1. clean Si(100)-p(2×2) asymmetric-dimer surface after addition of 13.5 F/nm², one impact of a neutral 25 eV Ar atom, incident along the normal, aimed at a point 0.1 Å from the highest Si atom, on a line that passes 1.30 Å from F 0.8 Å above the top and 1.50 Å from F 0.6 Å above the top, slab at 0 K, depths below the host's highest atom, negative above it: r²SCAN molecular dynamics (remark: one trajectory, not a mean) slab kinetic energy at 1.2 fs 0.00 eV, slab kinetic energy at 7.1 fs 0.00 eV, slab kinetic energy at 13.1 fs 0.05 eV, slab kinetic energy at 19.6 fs 1.56 eV, slab kinetic energy at 24.7 fs 6.74 eV, slab kinetic energy at 36.4 fs 11.52 eV
2. clean Pt(111), one impact of a neutral 4 eV Xe atom, incidence angle 45° from the surface normal, impact parameters 0.92 and 1.05 Å to two top-layer Pt atoms, slab at 0 K, depth measured from the topmost host atom, positive inward: r²SCAN molecular dynamics (remark: one trajectory, not a mean) slab kinetic energy at 400.1 fs 0.79 eV
3. bare W(100), one impact of a neutral 25 eV He atom, incident along the normal, on a line that passes 1.36 Å from W at the top and 1.23 Å from W 1.5 Å below the top, slab at 0 K, depths below the host's highest atom, negative above it: r²SCAN molecular dynamics (remark: one trajectory, not a mean) slab kinetic energy at 12.2 fs 0.08 eV, slab kinetic energy at 14.7 fs 0.47 eV, slab kinetic energy at 19.1 fs 0.96 eV, slab kinetic energy at 27.4 fs 1.67 eV, slab kinetic energy at 42.1 fs 1.41 eV, slab kinetic energy at 54.6 fs 1.23 eV
4. clean Cu(111), one impact of a neutral 15 eV Ar atom, arriving at 90° to the surface plane, directed at a point 0.1 Å from the center of the broadest gap among the uppermost atoms, line of approach 1.36 and 1.47 Å from two top copper atoms, target at 0 K, depths beneath the host's outermost atom, negative toward the vacuum: r²SCAN molecular dynamics (remark: one trajectory, not a mean) slab kinetic energy at 1.3 fs 0.00 eV, slab kinetic energy at 8.9 fs 0.00 eV, slab kinetic energy at 16.6 fs 0.00 eV, slab kinetic energy at 24.5 fs 0.02 eV, slab kinetic energy at 33.3 fs 0.42 eV, slab kinetic energy at 37.8 fs 1.54 eV
5. fluorinated (-111) surface of monoclinic HfO<sub>2</sub> with 18.3 fluorine atoms per square nanometer, one impact of a neutral 5 eV H atom, incident along the normal, aimed at a point 0.1 Å from the highest Hf atom, on a line that passes 0.54 Å from F 1.8 Å above the top and 0.10 Å from Hf at the top, slab at 0 K, depths below the host's highest atom, negative above it: r²SCAN molecular dynamics (remark: the total energy wasn't well conserved; one trajectory, not a mean) slab kinetic energy at 81.8 fs 0.23 eV
6. bare p(2×2)-reconstructed Si<sub>0.5</sub>Ge<sub>0.5</sub>(100) surface with buckled dimers, one impact of a neutral 25 eV Ar atom, target at 0 K, bombarded at normal incidence, line of incidence 0.68 Å from Ge (4.4 Å below the surface) and 1.25 Å from Si (5.8 Å below), depth zero at the highest host atom, negative on the vacuum side: r²SCAN molecular dynamics (remark: one trajectory, not a mean) slab kinetic energy at 425.2 fs 3.40 eV, slab kinetic energy at 467.2 fs 3.36 eV
7. (0001)-oriented graphite, one impact of a neutral 14 eV Ar atom, incidence angle 60° from the surface normal, impact parameters 1.80 and 0.95 Å to two top-layer C atoms, slab at 0 K, depth measured from the topmost host atom, positive inward: r²SCAN molecular dynamics (remark: one trajectory, not a mean) slab kinetic energy at 49.2 fs 1.07 eV, slab kinetic energy at 51.1 fs 1.25 eV, slab kinetic energy at 70.2 fs 1.83 eV, slab kinetic energy at 89.4 fs 2.07 eV, slab kinetic energy at 108.4 fs 1.68 eV, slab kinetic energy at 127.5 fs 1.79 eV
8. amorphous SiO2 with 4.1 Si-CH3 per nm², one impact of a neutral 25 eV Ar atom, incident along the normal, aimed at a point 0.1 Å from the highest Si atom, on a line that passes 1.28 Å from H 1.7 Å above the top and 1.40 Å from C 0.8 Å above the top, slab at 0 K, depths below the host's highest atom, negative above it: r²SCAN molecular dynamics (remark: the total energy wasn't well conserved; one trajectory, not a mean; a learned potential made the glass) slab kinetic energy at 1.2 fs 0.00 eV, slab kinetic energy at 7.1 fs 0.00 eV, slab kinetic energy at 13 fs 0.04 eV, slab kinetic energy at 19.1 fs 0.66 eV, slab kinetic energy at 25.5 fs 2.49 eV, slab kinetic energy at 34.3 fs 5.97 eV
9. clean Mo(110), one impact of a neutral 25 eV F atom, normal incidence, impact parameters 0.87 Å to top-layer Mo and 0.84 Å to Mo at depth 2.1 Å, slab at 0 K, depth measured from the topmost host atom, positive inward: r²SCAN molecular dynamics (remark: one trajectory, not a mean) slab kinetic energy at 98.2 fs 4.53 eV, slab kinetic energy at 308 fs 4.88 eV